Formula	Space group	System	Method	Remark	Result
ferroelectric orthorhombic HfO₂	-	oxygen vacancy complexed with a silicon substitutional on hafnium (V_O–Si_Hf), charge -1, spin 1/2, on the O site with 3 Hf at a mean 2.10 Å, about C1 symmetry, nucleus: Hf with 6 O at 2.00 to 2.29 Å, 3.28 Å from the atom with the most spin	HSE06 hybrid DFT	the electron may be partly the host's own	∫(ρ↑ − ρ↓) dV over the atom's Voronoi cell 0.076 electrons; integrated s spin density inside the atomic PAW sphere 0.001 electrons; l = 1 component of the spin population in the atom's PAW sphere 0.002 electrons; atomic d spin population ρ_d (PAW sphere) 0.042 electrons
diamond cubic Si	Fd3̄m	bismuth–vacancy pair (E center) (V_Si–Bi_Si), charge -1, spin 1, about C3v symmetry, nucleus: Si with 4 Si at 2.36 Å, 3.91 Å from the atom with the most spin, mean of 3 alike	HSE06 hybrid DFT	-	∫(ρ↑ − ρ↓) dV over the atom's Voronoi cell 0.021 electrons; integrated s spin density inside the atomic PAW sphere 0.002 electrons; l = 1 component of the spin population in the atom's PAW sphere 0.008 electrons; atomic d spin population ρ_d (PAW sphere) 0.001 electrons
hexagonal La₂O₃	-	tin substitutional on lanthanum (Sn_La), charge -2, spin 1/2, about C1 symmetry, nucleus: La with 7 O at 2.32 to 2.81 Å, 4.03 Å from the atom with the most spin, mean of 2 alike	HSE06 hybrid DFT	this charge is never the stable one	∫(ρ↑ − ρ↓) dV over the atom's Voronoi cell 0.005 electrons; l = 1 component of the spin population in the atom's PAW sphere 0.001 electrons; atomic d spin population ρ_d (PAW sphere) 0.003 electrons; f-orbital spin population in the atom's PAW sphere 0.001 electrons
monoclinic O₂Zr	-	hydrogen at an interstitial site complexed with a chlorine substitutional on oxygen (Hᵢ–Cl_O), charge -1, spin 1/2, on the O site with 3 Zr at a mean 2.09 Å, about C1 symmetry, nucleus: Zr with 6 O at 2.04 to 2.38 Å, 1 H at 2.11 Å and 1 Cl at 2.73 Å, 3.56 Å from the atom with the most spin	r2SCAN on HSE06 geometries	-	∫(ρ↑ − ρ↓) dV over the atom's Voronoi cell 0.029 electrons